Calculated properties

r2SCAN+rVV10 predicts that the etch step (*N)Si(OH)3 + H2O(g) → *NH + Si(OH)4(g) (H2O breaking the last Si-N back bond, with a neighbouring group of the surface as the proton's relay; once the site has reacted with 2 H2O) on amorphous Si<sub>3</sub>N<sub>4</sub> substrate covered with NH<sub>2</sub> at 4.3 per nm² and NH at 4.3 per nm² (at the silicon atom originally bound to oxygen at 1.63, 1.64 and 1.64 Å and to nitrogen at 1.71 Å, with the 1.71 Å bond being cleaved, 1.16 nm² slab model) (remark: one patch of a glass that a learned potential made; one site of one small amorphous model; the surface is metastable, as it has a lower form) has a zero-point energy correction to the barrier relative to the adsorbed reactant of -0.15 eV, a ΔZPE (separated reactants → TS) of -0.04 eV and a ΔE<sub>ZPE</sub> of adsorption into the pre-reaction state of 0.11 eV.
r2SCAN+rVV10 gives the etch step (*O)2SiF2 + HCl(g) → (*O)SiClF2 + *OH (HCl breaking the Si-O back bond; once the site has reacted with 2 HF) on bare (0001) surface of α-quartz SiO<sub>2</sub>, capped by siloxane (Si–O–Si) bridges (1.44 nm² surface cell) a zero-point energy correction to the barrier relative to the adsorbed reactant of -0.04 eV, a ΔZPE (separated reactants → TS) of 0.00 eV, a ΔE<sub>ZPE</sub> of adsorption into the pre-reaction state of 0.04 eV and a vibrational zero-point correction to the product energy with respect to the infinitely separated reactants of 0.12 eV.